First-principles data

A Ga atom (bonded to 4 O; 2.35 Å from the defect) at an O vacancy holding two H (charge +2; as one H on metal and a hydroxyl; the missing O was bonded to 2 Ga and 1 Zn; nearest metals Ga at 1.7 Å, Zn at 2.0 Å, Ga at 2.5 Å, Zn at 2.9 Å and Ga at 3.1 Å) in amorphous GaZnO_x (Ga/Zn = 2/1) was studied in r²SCAN (remark: such values missed their lab check; a learned potential made the glass; includes a lasting rearrangement of the glass), where its quadrupole coupling C_Q of ⁷¹Ga equals 15.1 MHz and its field-gradient asymmetry η equals 0.83.

Within HSE06 on r2SCAN geometries, a Ga atom (neighbours O at 1.85, 1.87, 2.03 and 2.08 Å; H at 1.80 Å; nearest metal In at 3.20 Å; 1.8 Å from the defect) at an O vacancy holding one H (charge -1; as H on metal; the missing O was bonded to 2 In and 1 Ga; nearest metals Ga at 1.9 Å, In at 2.2 Å, In at 2.3 Å, In at 3.0 Å and In at 3.6 Å) in amorphous InGaO_x (In/Ga = 2/1) (remark: such values missed their lab check; a learned potential made the glass; it may ionize in a larger cell; metals trap two of the electrons, and in HSE06 such forms are almost never as stable as charge +1; includes a lasting rearrangement of the glass) is found to have a quadrupole coupling C_Q of ⁷¹Ga of -13.3 MHz and a field-gradient asymmetry η of 0.79.

A Ga atom (with a share of the trapped electrons; neighbours O at 1.87, 1.97 and 2.02 Å; nearest metal Ga at 2.54 Å; 1.38 Å from the defect) at an O vacancy holding one H (charge -1; as H on metal; the missing O was bonded to 2 Ga and 1 Zn; nearest metals Ga at 1.4 Å, Ga at 1.8 Å, Zn at 2.8 Å, Ga at 3.2 Å and Ga at 3.3 Å) in amorphous GaZnO_x (Ga/Zn = 5/1) was studied in HSE06 on r2SCAN geometries (remark: such values missed their lab check; a learned potential made the glass; metals trap two of the electrons), where its quadrupole coupling C_Q of ⁷¹Ga equals -26.3 MHz and its field-gradient asymmetry η equals 0.62.

A Ga atom (bonded to 4 O at 1.78 to 1.87 Å) in amorphous phase of In-Ga-Zn-O with 1:2:1 cation stoichiometry (sample 6, generated by quenching, no defect introduced) was studied in r²SCAN (remark: such values missed their lab check; a learned potential made the glass), where its quadrupole coupling C_Q of ⁷¹Ga equals 31.8 MHz and its field-gradient asymmetry η equals 0.69.

Within HSE06 on r2SCAN geometries, a Ga atom (neighbours O at 1.80, 1.80 and 1.81 Å; H at 1.67 Å; nearest metal Ga at 3.05 Å; 1.67 Å from the defect) at an O vacancy holding two H (charge 0; as two H on metals; the missing O was bonded to 2 Ga and 1 Zn; nearest metals Ga at 1.8 Å, Ga at 1.9 Å, Zn at 2.5 Å, Ga at 2.6 Å and Zn at 3.2 Å) in amorphous In-Ga-Zn oxide (In:Ga:Zn = 1:3:6) (remark: such values missed their lab check; a learned potential made the glass) is found to have a quadrupole coupling C_Q of ⁷¹Ga of 16.8 MHz and a field-gradient asymmetry η of 0.46.

A Ga atom (bonded to 4 O; to 5 O without the defect; 3.58 Å from the defect) at interstitial H (charge -1; as H on metal; nearest metals In at 1.8 Å, Zn at 2.2 Å, In at 2.8 Å, In at 3.2 Å and In at 3.2 Å) in amorphous phase of In-Ga-Zn-O with 10:1:1 cation stoichiometry was studied in r²SCAN (remark: such values missed their lab check; a learned potential made the glass; usually not the lowest form at this charge; includes a lasting rearrangement of the glass), where its quadrupole coupling C_Q of ⁷¹Ga equals 21.5 MHz and its field-gradient asymmetry η equals 0.26.

A Ga atom (with a share of the trapped electrons; neighbours O at 1.83, 1.89 and 1.91 Å; nearest metal Ga at 2.44 Å; 1.66 Å from the defect) at an O vacancy (charge 0; the missing O was bonded to 2 In and 2 Ga; nearest metals Ga at 1.7 Å, Ga at 1.8 Å, In at 2.0 Å, In at 2.4 Å and In at 3.5 Å) in amorphous phase of In-Ga-Zn-O with 3:2:1 cation stoichiometry was studied in r²SCAN (remark: such values missed their lab check; a learned potential made the glass; includes a lasting rearrangement of the glass), where its quadrupole coupling C_Q of ⁷¹Ga equals 20.5 MHz and its field-gradient asymmetry η equals 0.20.

Within HSE06 on r2SCAN geometries, a Ga atom (bonded to 4 O; 3.57 Å from the defect) at an O vacancy holding one H (charge -1; as H on metal; the missing O was bonded to 1 In, 1 Ga and 1 Zn; nearest metals Ga at 1.5 Å, In at 1.8 Å, Zn at 2.3 Å, In at 3.4 Å and Ga at 3.6 Å) in amorphous phase of In-Ga-Zn-O with 1:4:1 cation stoichiometry (remark: such values missed their lab check; a learned potential made the glass; metals trap two of the electrons, and in HSE06 such forms are almost never as stable as charge +1) is found to have a quadrupole coupling C_Q of ⁷¹Ga of 15.4 MHz.

Within r²SCAN, a Ga atom (bonded to 5 O at 1.86 to 2.09 Å) in amorphous InGaO_x (In/Ga = 1/2) (sample 8, generated by quenching, no defect introduced) (remark: such values missed their lab check; a learned potential made the glass) is found to have a quadrupole coupling C_Q of ⁷¹Ga of 12.4 MHz and a field-gradient asymmetry η of 0.32.

A Ga atom (bonded to 4 O; 4.00 Å from the defect) at an O vacancy with one H 2.8 Å away (charge -1; as H on metal; the missing O was bonded to 3 Ga; the metals nearest to the vacant site are Ga at 1.5 Å, Ga at 1.7 Å, Ga at 2.2 Å, Ga at 3.2 Å and Ga at 3.3 Å) in amorphous InGaO_x (In/Ga = 1/5) was studied in HSE06 on r2SCAN geometries (remark: such values missed their lab check; a learned potential made the glass; metals trap two of the electrons, and in HSE06 such forms are almost never as stable as charge +1), where its quadrupole coupling C_Q of ⁷¹Ga equals 30.0 MHz.

A Ga atom (bonded to 5 O; 3.10 Å from the defect) at an O vacancy (charge 0; the missing O was bonded to 3 Ga and 1 Zn; nearest metals Ga at 1.6 Å, Ga at 1.7 Å, Ga at 2.1 Å, Zn at 2.4 Å and Ga at 3.1 Å) in amorphous GaZnO_x (Ga/Zn = 1/2) was studied in r²SCAN (remark: such values missed their lab check; a learned potential made the glass; the sign means little, as η is near 1), where its quadrupole coupling C_Q of ⁷¹Ga equals -11.2 MHz and its field-gradient asymmetry η equals 0.90.

A Ga atom (with a share of the trapped electrons; neighbours O at 1.85, 1.86 and 1.94 Å; nearest metal In at 2.70 Å; 1.84 Å from the defect) at an O vacancy holding one H (charge -1; as H on metal; the missing O was bonded to 2 In, 1 Ga and 1 Zn; nearest metals In at 1.7 Å, Ga at 1.8 Å, Zn at 2.3 Å, In at 2.5 Å and Zn at 3.8 Å) in amorphous phase of In-Ga-Zn-O with 4:1:1 cation stoichiometry was studied in r²SCAN (remark: such values missed their lab check; a learned potential made the glass; metals trap two of the electrons, and in HSE06 such forms are almost never as stable as charge +1), where its quadrupole coupling C_Q of ⁷¹Ga equals 18.2 MHz and its field-gradient asymmetry η equals 0.39.

A Ga atom (bonded to 5 O; 2.48 Å from the defect) at interstitial H (charge +1; as a hydroxyl; nearest metals Ga at 2.5 Å, In at 2.7 Å, Ga at 2.9 Å, In at 3.1 Å and Zn at 3.1 Å) in melt-quenched amorphous InGaZnO4 (quench rate 3 K/ps) was studied in HSE06 on r2SCAN geometries (remark: such values missed their lab check; a learned potential made the glass), where its quadrupole coupling C_Q of ⁷¹Ga equals 11.3 MHz.

A Ga atom (bonded to 4 O; 2.65 Å from the defect) at interstitial H (charge -1; as H on metal; nearest metals Ga at 1.7 Å, In at 1.8 Å, Ga at 2.7 Å, In at 3.1 Å and Ga at 3.3 Å) in amorphous InGaO_x (In/Ga = 1/1) was studied in r²SCAN (remark: such values missed their lab check; a learned potential made the glass; usually not the lowest form at this charge; includes a lasting rearrangement of the glass), where its quadrupole coupling C_Q of ⁷¹Ga equals -19.2 MHz and its field-gradient asymmetry η equals 0.22.

A Ga atom (bonded to 4 O; 3.67 Å from the defect) at interstitial H (charge -1; as H on metal; nearest metals Zn at 1.8 Å, Zn at 1.8 Å, Zn at 2.5 Å, Zn at 2.7 Å and In at 3.0 Å) in amorphous In-Ga-Zn oxide (In:Ga:Zn = 1:1:2) was studied in r²SCAN (remark: such values missed their lab check; a learned potential made the glass; usually not the lowest form at this charge), where its quadrupole coupling C_Q of ⁷¹Ga equals 16.0 MHz and its field-gradient asymmetry η equals 0.37.

A Ga atom (bonded to 5 O at 1.84 to 2.08 Å) in amorphous phase of In-Ga-Zn-O with 5:1:6 cation stoichiometry (sample 5, generated by quenching, no defect introduced) was studied in HSE06 on r2SCAN geometries (remark: such values missed their lab check; a learned potential made the glass), where its quadrupole coupling C_Q of ⁷¹Ga equals 12.9 MHz.

A Ga atom (bonded to 4 O; to 5 O without the defect; 2.12 Å from the defect) at an O vacancy (charge +2; the missing O was bonded to 2 In and 1 Ga; nearest metals Ga at 2.1 Å, In at 2.2 Å, In at 2.3 Å, In at 3.1 Å and Zn at 3.4 Å) in amorphous phase of In-Ga-Zn-O with 3:1:1 cation stoichiometry was studied in LAK on r2SCAN geometries (remark: such values missed their lab check; a learned potential made the glass), where its quadrupole coupling C_Q of ⁷¹Ga equals 9.2 MHz.

A Ga atom (bonded to 5 O; 3.58 Å from the defect) at an O vacancy holding one H (charge +1; as H on metal; the missing O was bonded to 3 Ga; nearest metals Ga at 1.9 Å, Ga at 2.0 Å, Ga at 2.4 Å, Ga at 2.8 Å and Ga at 3.6 Å) in amorphous Ga2O3 was studied in LAK on r2SCAN geometries (remark: such values missed their lab check; a learned potential made the glass; the sign means little, as η is near 1), where its quadrupole coupling C_Q of ⁷¹Ga equals 19.8 MHz.

Within HSE06 on r2SCAN geometries, a Ga atom (bonded to 5 O at 1.84 to 2.08 Å) in amorphous In-Ga-Zn oxide (In:Ga:Zn = 1:3:2) (defect-free, quenched sample 6) (remark: such values missed their lab check; a learned potential made the glass) is found to have a quadrupole coupling C_Q of ⁷¹Ga of -20.4 MHz.

A Ga atom (bonded to 4 O; 2.49 Å from the defect) at interstitial H (charge -1; as a hydroxyl; nearest metals Ga at 2.4 Å, Ga at 2.5 Å, In at 2.6 Å, Ga at 2.8 Å and In at 3.2 Å) in amorphous phase of In-Ga-Zn-O with 2:3:1 cation stoichiometry was studied in HSE06 on r2SCAN geometries (remark: such values missed their lab check; a learned potential made the glass; the structure isn't a minimum in HSE06; metals trap two of the electrons, and in HSE06 such forms are almost never as stable as charge +1), where its quadrupole coupling C_Q of ⁷¹Ga equals 24.6 MHz.

Within r²SCAN, a Ga atom (bonded to 4 O at 1.82 to 1.94 Å) in amorphous In-Ga oxide (In:Ga = 3:1) (defect-free, quenched sample 8) (remark: such values missed their lab check; a learned potential made the glass) is found to have a quadrupole coupling C_Q of ⁷¹Ga of 17.5 MHz and a field-gradient asymmetry η of 0.17.

Within r²SCAN, a Ga atom (neighbours O at 1.84, 1.84 and 1.85 Å; H at 1.67 Å; nearest metal Zn at 3.04 Å; 1.67 Å from the defect) at an O vacancy holding one H (charge +1; as H on metal; the missing O was bonded to 1 Ga and 2 Zn; nearest metals Ga at 1.7 Å, Zn at 1.9 Å, Zn at 2.1 Å, Ga at 3.2 Å and Zn at 3.2 Å) in amorphous Ga-Zn oxide (Ga:Zn = 1:5) (remark: such values missed their lab check; a learned potential made the glass) is found to have a quadrupole coupling C_Q of ⁷¹Ga of 7.2 MHz and a field-gradient asymmetry η of 0.45.

Within HSE06 on r2SCAN geometries, a Ga atom (bonded to 4 O; 3.82 Å from the defect) at interstitial H (charge +1; as a hydroxyl; nearest metals Zn at 2.3 Å, Ga at 2.6 Å, Ga at 2.6 Å, Zn at 2.6 Å and Zn at 2.7 Å) in amorphous GaZnO_x (Ga/Zn = 1/1) (remark: such values missed their lab check; a learned potential made the glass) is found to have a quadrupole coupling C_Q of ⁷¹Ga of -23.1 MHz.